| Crystal | Space group | System | Theory | Remark | net magnetization [μB per atom] |
|---|---|---|---|---|---|
| tetragonal U2Ir2In | P4/mbm, No. 127 | - | PBEsol+SOC | - | 0.16 |
| tetragonal VMn5Ga4 (1 1 0) surface | P4/mmm, No. 123 | 4.0 Å thick film | GGA-PBEsol | doubtful | 1.27 |
| monoclinic FeF2 (1 0 0) surface | C2/m, No. 12 | 7.7 Å thick film | HSE03 | not the ground state | 1.33 |
| orthorhombic Ti3VO8 | Immm, No. 71 | - | GGA-PBEsol | - | 0.08 |